DFT results

DFT (r2SCAN) run on Dy5Ge3C in P6_3/mcm, (11-22) face finished: electron work function = 3.48 eV
DFT (r2SCAN) run on PaZrCo in Fddd, (013) face, nonmagnetic calculation finished: electron work function = 3.56 eV